Formula; Space group; Case; Theory; Remark; Result
InYAl2N4; P3m1, #156; V_Y[0] defect, +3% biaxial strain in the (0001) plane of the ordered structure, 32-atom supercell; PBEsol; doubtful; total spin magnetic moment of the cell 3.006 μ_B
Ag6Al; R-3, #148; (11-20) surface, film thickness 3.8 Å; LDA; -; WF 4.53 eV
Cu4Sn3Bi; Pmm2, #25; Cd_Bi defect, substituted fraction x = 1/4; N12; doubtful: it includes the strain energy of another functional's geometry; substitutional energy 0.10 eV
SrZrPd2; P4/mmm, #123; V_Sr[0] defect, vs. pure elements, 32 atoms/cell; SevenNet-l3i5 (machine-learned potential); -; defect formation enthalpy ΔH_f 0.48 eV
Ni8Al; I4/mmm, #139; V_Ni[0] defect (next to 1 Al and 11 Ni), Ni-rich case, periodic cell with 27 atoms; PBEsol; -; defect formation enthalpy ΔH_f 1.85 eV
B-type Sc2O3; C2/m, #12; Cu_Sc defect (site 2 of 3), substituted fraction x = 1/12; MN15; -; theoretical ε(lowest unoccupied) − ε(highest occupied) 4.300 eV
wurtzite CdSe; P63mc, #186; (10-10) surface, film thickness 14.9 Å; vdW-DF2; doubtful: it includes the strain energy of another functional's geometry; E_surf 0.33 J m-2
PdSe6I2; P-1, #2; free-standing 2D crystal, 2 monolayers; rVV10; -; electron affinity χ 4.86 eV
Pt5ZnAs; P4/mmm, #123; -; r2SCAN+D3(BJ)+SOC; -; N(E) within ~0.4 eV of E_F 0.457 states/eV per atom
Mn2Co; I41/amd, #141; -; PBEsol; "not the ground state; doubtful"; magnetization M 0.24 μB/atom
Co4Ni3Ag; P-4m2; neutral Ni vacancy (next to 4 Ag, 4 Co and 4 Ni), 32-atom cell, from the pure elements; SevenNet-l3i5 (machine-learned potential); -; defect formation enthalpy ΔH_f 0.34 eV
HfCrAlC; P-6m2, #187; -; r²SCAN; -; "N(E) within ~0.4 eV of E_F 0.355 states/eV per atom; near-E_F spin polarization 12.66 %; max. atomic spin moment m_s 1.950 μ_B"
Ge2SnTe4; P-1, #2; -; PBEsol; -; "a 4.022 Å; cell length b 7.068 Å; lattice parameter c 8.201 Å"
NiCu3Al3; R3m, #160; (11-20) surface, film thickness 4.0 Å; PBEsol; -; E_surf 1.67 J m-2
AgHS; Aem2; -; rVV10; -; electron band mass 0.56 mₑ
Ru2GeSn; P4/mmm; (110) surface, 4.4 Å film; optB88-vdW; -; WF 4.84 eV
Ga4NAs3; Pm, #6; P_N defect, substituted fraction x = 1/4; LDA; -; theoretical ε(lowest unoccupied) − ε(highest occupied) 0.000 eV
NbPd2; -; (110) film, about 9 Å thick, with Ti for the outermost Nb; HSE06; -; theoretical energy band gap 0.00 eV
MgMoF6; C2/m; sheet, 2 layers; vdW-DF-C09; -; magnetization M 0.25 μB/atom
RuSn4; Ccce; (110) surface, 11.0 Å film; PBEsol; -; WF 4.35 eV
IrPtGe2; P21/m, #11; -; PBEsol; -; Debye temperature derived from elastic moduli 316.7 K
YRh4Ge2; P42/mnm, #136; -; HSE06; -; N(E) within ~0.4 eV of E_F 0.448 states/eV per atom
YAgS2; P2/m, #10; -; PBEsol; -; lowest zone-center optical phonon frequency (negative if imaginary) 55.68 1/cm
Al2BAs3; Imm2, #44; (010) surface, film thickness 11.4 Å; HSE06; -; E_surf 1.04 J m-2
Na2CrF4; P21/c; (010) surface, 14.0 Å film; HSE06; -; magnetization M 0.57 μB/atom
Zr2Pd4ZnAl; P-3m1, #164; -; AM05; -; N(E) within ~0.4 eV of E_F 0.588 states/eV per atom
MgTl2SnS4; I-42m; Ti substituting for Sn, 1 in 4; HSE06; -; "theoretical largest energy gap near the Fermi level 1.658 eV; theoretical ε(lowest unoccupied) − ε(highest occupied) 1.658 eV"
TiMo2S5Se; -; As_S defect (site 1 of 5) in a sheet, substituted fraction x = 1/15; HSE06; -; "theoretical largest energy gap near the Fermi level 0.918 eV; theoretical ε(lowest unoccupied) − ε(highest occupied) 0.000 eV"
Cr2Pd2C; -; (10-11)-oriented slab, slab thickness of about 7 Å, indexed in the ordered cell, Cr atoms nearest the surface replaced with Fe; HSE06; -; magnetization M 1.08 μB/atom
RhGaSe3; -; V_Rh[0] defect in a sheet, 20-atom host supercell; r²SCAN; doubtful: the cell, or its vacuum, may be too small for this result; "total spin magnetic moment of the cell 1 μ_B; max. atomic spin moment m_s 0.264 μ_B"
W2OF8; C2/m, #12; Ta_W defect, substituted fraction x = 1/6; r²SCAN; -; "theoretical largest energy gap near the Fermi level 4.554 eV; theoretical ε(lowest unoccupied) − ε(highest occupied) 0.000 eV"
SrInN; P4/nmm, #129; (100) surface, film thickness 3.8 Å; HSE06; doubtful: this k-mesh is coarse for a metal; IP 2.94 eV